Computed values

Compound	Symmetry	System	Method	Remark	Result
amorphous InGaZnO4	-	Ga atom (bonded to 4 O; 2.49 Å from the defect) at an O vacancy (charge +2; the missing O was bonded to 1 In, 1 Ga and 2 Zn; nearest metals Zn at 2.2 Å, Zn at 2.4 Å, Ga at 2.5 Å, In at 2.6 Å and Ga at 3.5 Å)	r2SCAN meta-GGA	not checked against measurements; a learned potential made the glass; without the cell's charged background, about 0.2 eV higher per unit of positive charge; with the core hole its sign may differ	initial-state Ga 1s binding energy relative to the average for gallium in the defect-free film 0.33 eV; Ga 1s binding energy shift without final-state effects, relative to the same atom in the absence of the defect 0.16 eV
Al1 N1	-	complex of a substitutional Y impurity at the Al site and the Al vacancy, charge -1, spin 1, about Cs symmetry, nucleus: Y with 5 N at 2.10 to 2.59 Å, part of the defect, 4.19 Å from the atom with the most spin	PBEsol on HSE06 geometries	the isotropic part lacks core polarization	⁸⁹Y Fermi contact coupling a_iso 1.30 MHz; ⁸⁹Y dipolar hyperfine coupling constant T (A∥ = A_iso + 2T) -1.18 MHz
polar orthorhombic ZrO₂ (space group 29) with a cation-site Sn fraction of 6.25%	-	biaxially strained (+2%) (111) film, single Zr₃₀Sn₂O₆₄ SQS, coherent polarization reversal through the tetragonal structure	r2SCAN+rVV10	-	mean anion–cation relative displacement 0.493 Å; effective charge per anion over the polarisation reversal path -1.94 e
gas-phase reaction of HfCl₄ with HN(CH₃)₂ to form Hf(N(CH₃)₂)Cl₃ by proton transfer and HCl elimination	-	-	transition-state theory with Eckart tunneling on ωB97M-V//ωB97X-D3(BJ)	this method missed its lab check on rates	log₁₀ of the rate coefficient in cm³ molecule⁻¹ s⁻¹ at 100 °C in the high-pressure limit -21.8; log₁₀ of the rate coefficient in cm³ molecule⁻¹ s⁻¹ at 200 °C in the high-pressure limit -20.0; log₁₀ of the rate coefficient in cm³ molecule⁻¹ s⁻¹ at 300 °C in the high-pressure limit -18.9; log₁₀ of the rate coefficient in cm³ molecule⁻¹ s⁻¹ at 400 °C in the high-pressure limit -18.1
an extra La atom in amorphous Ta39Al14N47	-	relaxed from the largest voids, mean over sites	RPBE on r2SCAN geometries	not checked against measurements; a learned potential made the glass	solution energy referenced to bulk La 0.43 eV
clean Pt(111)	-	Ni atom (in C3NiO3; bonded to 3 C, and to 3 Pt of the surface) of the adsorbed product of the step Ni(CO)4 → Ni(CO)3* + CO*, adsorption density 0.94 nm⁻²	RPBE ΔSCF on r2SCAN+rVV10 geometries	its lab check passed, but had no case like this; the program warned about the relaxation's electronic state; its calibration, in a metal, may not carry over; the product may have lower forms; less sure for a transition metal in a compound	Ni 2p3/2 binding energy (referenced to the Fermi level, calibrated to one measured line) 853.27 eV
interstitial H near the interface of amorphous Al2O3 on ZnO(11-20)	-	distance to interface 1 = 2.7 Å, in a-Al₂O₃, CN(O) = 1 at q = +1, CN(Al) = 2 at q = -1	HSE06 hybrid DFT	one site in one model; one charge is only metastable; not converged with the cell's size; this method missed its lab check	+1/-1 CTL referenced to the VBM of amorphous Al₂O₃ 3.66 eV; trap depth below the conduction band of amorphous Al₂O₃, +1/-1 transition 1.78 eV
clean TiO₂ anatase (101)	-	reaction SiH3* → SiH2* + H* (further dissociation; following SiH3(NiPr2) → SiH3* + NiPr2*; the grafted Si is bonded to one O of the surface), lateral cell area of 1.16 nm²	rev-vdW-DF2//r2SCAN+rVV10	not checked against measurements	reaction energy 0.93 eV; E_rxn to the product, at the best site located 0.26 eV
diamond-cubic Ge	Fd-3m	C on Ge's site next to N on Ge's site, at the measured lattice, charge -2, spin 1/2, about C1 symmetry, nucleus: N with 1 C at 1.24 Å and 1 Ge at 1.86 Å, part of the defect, 4.2 Å from the atom with the most spin	HSE06 hybrid DFT	probably depends on the cell's size	¹⁴N isotropic hyperfine coupling constant 0.74 MHz; nitrogen-14 anisotropic hyperfine parameter (A∥ − a)/2 0.02 MHz; integrated spin magnetization in the atom's Voronoi volume 0.001 electrons
Cl-covered monoclinic HfO₂(1̄11), 9.2 Cl atoms/nm²	-	ligand transfer Cl* + Hacac → acac* + HCl, which hands acac to a top Hf atom (originally bonded to 4 O and 3 Cl), A = 1.31 nm² per surface cell	ωB97M-V//r2SCAN+rVV10	r2SCAN+rVV10 missed its lab check on barriers; a far lower form of the product probably exists; a higher saddle may lie on the way; a lower path may exist; includes the strain of a crowded layer	backward barrier from the adsorbed product state 0.95 eV
isolated Al adatom on W(110) under 1.5% biaxial tensile strain	-	-	transition-state theory on RPBE with r2SCAN+rVV10's prefactor	not checked against measurements	k_hop per path along the easiest direction (T = 25 °C) 4200 s⁻¹; k_hop per path along the easiest direction (T = 100 °C) 280000 s⁻¹; k_hop per path along the easiest direction (T = 250 °C) 3.3e+07 s⁻¹; k_hop per path along the easiest direction (T = 400 °C) 4.6e+08 s⁻¹
amorphous In-Zn oxide (In:Zn = 2:1)	-	O atom (bonded to 3 In; 3.02 Å from the defect) at interstitial H (charge -1; as a hydroxyl; nearest metals In at 2.4 Å, In at 2.7 Å, In at 2.7 Å, In at 3.3 Å and In at 3.4 Å)	HSE06 on r2SCAN geometries	such values missed their lab check; a learned potential made the glass; it may ionize in a larger cell; metals trap two of the electrons, and in HSE06 such forms are almost never as stable as charge +1	C_Q(¹⁷O) -2.19 MHz
reaction Ir(EtCp)(cod)* + H* → Ir(cod)* + EtCpH* on Ir(100)	-	EtCpH: 1-ethylcyclopentadiene, cod: 1,5-cyclooctadiene	optB88-vdW//rev-vdW-DF2	this method puts whole depositions too far uphill	reaction energy relative to isolated adsorbed species, without coadsorbate interactions -3.25 eV
MnP-type NiSi with Sn substituted on Ni sites at the (011) twin boundary	-	solute concentration at the boundary of 1 atom/0.66 nm²	RPBE	not checked against measurements	Rice-Wang change in work of separation per solute atom, solute left in its as-cleaved position (negative if embrittling) -2.60 eV
C migration along a Σ3 [11̄0](111) symmetric tilt boundary of bcc-Ta	-	-	r2SCAN meta-GGA	this method missed its lab check	energy change on segregation from the lowest-energy site in bulk Ta (negative if energetically favourable) -0.81 eV
HfZrO4	Cmmm	Re on Hf's site	DD-RSH-CAM	spin-orbit coupling matters here, and is left out; less sure for a partly filled d or f shell	(0/-1) level relative to the valence band maximum 5.24 eV; (0/-1) level's depth below the conduction band minimum 1.28 eV; (-1/-2) level relative to the valence band maximum 5.94 eV; (-1/-2) level's depth below the conduction band minimum 0.58 eV